Formula; Symmetry; System; experiment; Method; Result
CaPtIn5 intermetallic; P4/mmm; Cd substitutional on In (11-fold site), 1 out of 20; -; PBEsol; mean density of states in a window of roughly ±0.4 eV centred on E_F 0.330 states/eV per atom
AlB3P4; R3m; S substitutional on P (site 3 of 4), 1 out of 16; -; PBEsol; mean density of states in a window of roughly ±0.4 eV centred on E_F 0.149 states/eV per atom
C49 TiSi2; Cmcm; -; band gap 0 eV (C49, metallic, no gap); HSE06; theoretical bandgap 0.00 eV
lead zirconium fluoride (PbZrF6); Cmme; (110) surface, 15.6 Å thick layer; -; HSE06; "average nearest-neighbour interatomic distance 2.102 Å; separation of the film's two opposite outermost atomic planes 15.04 Å; shortest interatomic distance d_min 1.951 Å"
NiCu4Al5 intermetallic; P4/mmm; -; -; PET-OMat-S (machine-learned potential); volume 12.9 Å³ per atom
SrAu2ZnSn intermetallic; I-4m2; neutral Sn-on-Au antisite, relative to the pure elements, supercell of 25 atoms; -; PBEsol; E_f 0.31 eV
CoAgCu5 intermetallic; R3m; (11-20) surface, 6.5 Å thick layer; -; LDA; magnetic moment 0.24 μ_B/atom
tantalum niobium tin telluride (TaNbSnTe6); Cm; -; -; r2SCAN+rVV10; ΔH_f -0.37 eV per atom
Ti3Zn2O; -; (001) film, about 8 Å thick (on the ordered crystal's own axes), with Cr for the outermost Ti; -; PBEsol; "average nearest-neighbour interatomic distance 2.176 Å; vertical distance between the top and bottom atoms 7.356 Å; d_NN between a substituted site and the rest of the film 2.035 Å"
NiSn2; Pnma; (010) surface, 8.0 Å film; -; r2SCAN; mean density of states in a window of roughly ±0.2 eV centred on E_F 0.549 states/eV per atom
In2GaAl2Sb5; I-4m2; (100) surface, 6.7 Å film; -; HSEsol; theoretical minimum vertical band gap 0.869 eV
lanthanum palladium arsenide (La2PdAs2); P63/mmc; neutral La self-interstitial, supercell of 30 atoms; -; N12; mean density of states in a window of roughly ±0.4 eV centred on E_F 0.382 states/eV per atom